Calculated properties

Task: estimate the r2SCAN+rVV10 result for Na2InSn2Cl7 (Imm2).
Answer: electron mass (along a) 0.17 m_e, electron mass (along c) 1.5 m_e and electron mass (along b) 46 m_e

Task: estimate the r2SCAN meta-GGA result for K2TaVO6 (P4mm, #99).
Answer: electron mass (in the ab plane) 0.37 m_e and electron mass (along c) 36 m_e